Cd3ZnS3Te [Pm, no. 6] by GGA-PBEsol => ΔHf -0.59 eV/atom
Hf8NiGe3 [P422, no. 89] by r²SCAN => ΔHf -0.59 eV/atom
La3Zn2 [I4/mmm, no. 139] by HSE (remark: doubtful: it includes the strain energy of another functional's geometry) => ΔHf -0.28 eV/atom
PdSeICl [P-1], sheet, 1 layer by rev-vdW-DF2 => ΔHf -0.39 eV/atom
Rh12TiAl3 [Fmm2, no. 42] by GGA-PBEsol => ΔHf -0.47 eV/atom
Ge2Si3 [C2/c, no. 15] by LAK (remark: doubtful: it includes the strain energy of another functional's geometry) => ΔHf 0.03 eV/atom
UReB4 [Cmmm] by HSE (remark: doubtful: it includes the strain energy of another functional's geometry) => ΔHf -0.62 eV/atom
Ti3Pd7 [C2/m] by PET-OMAD-S (machine-learned potential) => ΔHf -0.67 eV/atom
thortveitite-type Co2As2O7 by r2SCAN+rVV10 => ΔHf -1.31 eV/atom
UNiPt4 [F-43m, no. 216] by r2SCAN-L (remark: doubtful: it includes the strain energy of another functional's geometry) => ΔHf -0.39 eV/atom
Co3Ni2Si5 [P4/mmm, no. 123] by PET-OMat-S (machine-learned potential) => ΔHf -0.36 eV/atom
CaHF [Pmc2_1, no. 26] by HSE => ΔHf -2.29 eV/atom
Fr4NaAg3S4 [C2/m, no. 12] by HSE (remark: doubtful: it includes the strain energy of another functional's geometry) => ΔHf -0.76 eV/atom
LiBS2 [I-42d, no. 122] by HSE => ΔHf -0.89 eV/atom
Sn2ZnO3 [Pmn2_1, no. 31] by MACE-MPA-0+D3(BJ) (machine-learned potential) => ΔHf -1.33 eV/atom
Co2Pt2Ni7 [C2/m] by HSE (remark: doubtful: it includes the strain energy of another functional's geometry) => ΔHf -0.16 eV/atom
RhCo [P4/mmm] by BEEF-vdW => ΔHf 0.07 eV/atom
MnFeAu4Ag12 [P-1, no. 2] by HSE (remark: doubtful: it includes the strain energy of another functional's geometry) => ΔHf -0.02 eV/atom
Sb2OSSe [C2/m], sheet, 1 layer by r2SCAN+D3(BJ)-ATM => ΔHf -0.60 eV/atom
Zr4Pd2BiSb5 [I-42m, no. 121] by PET-OMat-S (machine-learned potential) => ΔHf -0.54 eV/atom
InP [P42/mnm] by r²SCAN => ΔHf -0.31 eV/atom; vs measured: InP (F-43m): formation enthalpy -88.7 kJ/mol (298 K)
Ti4In3 [P6_3/m, no. 176] by r²SCAN => ΔHf -0.15 eV/atom
AuAg5Zn6 [Cmmm, no. 65] by vdW-DF2 (remark: doubtful: it includes the strain energy of another functional's geometry) => ΔHf 0.10 eV/atom
Mn3NiSn8 [P422] by r²SCAN (remark: not the ground state) => ΔHf 0.02 eV/atom